Simulation summary

Formula; Space group; Case; Method; Result; expt.
intermetallic NbRuIr2; P4/mmm, #123; -; r2SCAN meta-GGA; "lattice constant a 3.881 Å; c-axis lattice parameter 3.905 Å; crystal density 16.33 g/cc; ⟨d_NN⟩ 2.744 Å"; -
Y3As2Bi; P-3m1; -1.6% biaxial strain in the (0001) plane; r2SCAN meta-GGA; "lattice constant a 4.140 Å; c-axis lattice parameter 10.62 Å; crystal density 6.586 g/cc; ⟨d_NN⟩ 2.936 Å; minimum first-shell coordination distance d_min of Bi 3.116 Å; maximum distance from Bi to its first-shell neighbors 3.116 Å"; -
3R-NbSe2; R3m, #160; (0001) plane strained biaxially by +1%; r²SCAN+D3(BJ); "lattice constant a 3.493 Å; c-axis lattice parameter 19.07 Å; crystal density 6.202 g/cc; ⟨d_NN⟩ 2.605 Å; minimum first-shell coordination distance d_min of Nb 2.603 Å; maximum distance from Nb to its first-shell neighbors 2.609 Å"; "unstrained NbSe2 (3R, R3m): a = 3.45 Å; unstrained NbSe2 (hexagonal, P63/mmc): density = 6.3 g/cm³ (298 K)"
HfThCl8 (hafnium thorium chloride); I-4m2, #119; -; HSE06 hybrid DFT; "lattice constant a 8.228 Å; c-axis lattice parameter 7.513 Å; crystal density 4.533 g/cc; ⟨d_NN⟩ 2.598 Å"; -
MgAgSe2O6; C2/m, #12; under uniaxial strain of +1.2% in the [100] direction; r2SCAN meta-GGA; "lattice constant a 8.436 Å; length of lattice vector b 5.434 Å; c-axis lattice parameter 6.457 Å; crystal density 4.342 g/cc; ⟨d_NN⟩ 1.768 Å; minimum first-shell coordination distance d_min of Mg 2.025 Å"; -
FrNaSe (francium sodium selenide); P4/nmm, #129; -; r2SCAN meta-GGA; "lattice constant a 5.029 Å; c-axis lattice parameter 8.286 Å; crystal density 5.151 g/cc; ⟨d_NN⟩ 3.239 Å; average bond length from Se to its 4 closest atoms 2.960 Å"; -
Ga5Al2P3Sb4; R3m, #160; -; r2SCAN meta-GGA; "lattice constant a 4.142 Å; c-axis lattice parameter 71.07 Å; crystal density 4.636 g/cc; ⟨d_NN⟩ 2.480 Å; minimum first-shell coordination distance d_min of Al 2.367 Å; maximum distance from Al to its first-shell neighbors 2.597 Å"; -
CsVOCl4; C2, #5; -; r2SCAN meta-GGA; "lattice constant a 11.29 Å; length of lattice vector b 5.295 Å; c-axis lattice parameter 7.016 Å; crystal density 2.893 g/cc; ⟨d_NN⟩ 2.253 Å; β angle of the conventional unit cell 110.7 °"; -